transition-state theory on rev-vdW-DF2//r²SCAN+rVV10 (no better than guessing on published processes) predicts that the initial uptake of GeCl4 with no inhibitor on Si(100)-(2×1) surface with two Cl per dimer (one on each atom) versus an amorphous SiO2 surface with 4.1 OH sites per nm² (precursor pressure of 10 Pa) (remark: this method missed its lab check on sticking probabilities; first steps on ideal surfaces, not a film's selectivity; one patch of a glass that a learned potential made; the limits are for a further step that takes 1 s or no time; the reference surface relaxed to a lower form; the slab has a lower form; this approach missed its lab check on selectivity; uptake on Cl-terminated Si may be too high; uptake on SiO2 may be too high) has a lower limit of log10 of the uptake rate on Cl-terminated Si over that on SiO2 (400 °C) of -18.0, a lower limit of log10 of the uptake rate on Cl-terminated Si over that on SiO2 (500 °C) of -17.3, a lower limit of log10 of the uptake rate on Cl-terminated Si over that on SiO2 (600 °C) of -16.7, a upper limit of log10 of the uptake rate on Cl-terminated Si over that on SiO2 (400 °C) of -8.6, a upper limit of log10 of the uptake rate on Cl-terminated Si over that on SiO2 (500 °C) of -7.4 and a upper limit of log10 of the uptake rate on Cl-terminated Si over that on SiO2 (600 °C) of -6.5.